With HSE06 on r2SCAN geometries, we obtain for a Ga atom (bonded to 4 O; 2.51 Å from the defect) at interstitial H (charge -1; as a hydroxyl; nearest metals Ga at 2.3 Å, Ga at 2.5 Å, In at 2.7 Å, In at 2.9 Å and Ga at 2.9 Å) in amorphous InGaZnO<sub>4</sub> quenched at 3 K/ps (remark: such values missed their lab check; a learned potential made the glass; it may ionize in a larger cell; metals trap two of the electrons, and in HSE06 such forms are almost never as stable as charge +1; includes a lasting rearrangement of the glass) a ⁷¹Ga quadrupolar coupling constant C_Q of -17.4 MHz. With HSE06 on r2SCAN geometries, we obtain for a Ga atom (bonded to 4 O; 3.09 Å from the defect) at an O vacancy holding one H (charge +1; as H on metal; the missing O was bonded to 3 Ga; nearest metals Ga at 1.8 Å, Ga at 1.8 Å, Ga at 2.6 Å, Ga at 3.1 Å and Ga at 3.4 Å) in amorphous form of Ga<sub>2</sub>O<sub>3</sub> (remark: such values missed their lab check; a learned potential made the glass) a ⁷¹Ga quadrupolar coupling constant C_Q of -13.5 MHz.